1. MnN (space group I4/mmm), gold incorporated on the manganese sublattice, 1 in 16: HSE06 (remark: doubtful: the cell isn't fully relaxed) electronic density of states near the Fermi level (within about 0.4 eV) 0.207 states/eV per atom, spin polarization near E_F 8.38 %, net spin magnetic moment per cell 4.351 μB, largest single-site spin moment (m_max) 3.780 μB
2. NbO (space group Pm-3m), Gd substituting for Nb, 1 in 12: HSE12s electronic density of states near the Fermi level (within about 0.4 eV) 0.201 states/eV per atom, spin polarization near E_F 1.85 %, net spin magnetic moment per cell 7.123 μB, largest single-site spin moment (m_max) 6.979 μB